Bi3PtRhTe (P21) / r2SCAN / net moment 0.00 μB/atom
Ca2Al2O5 (Ima2) / HSE06 / net moment 0.00 μB/atom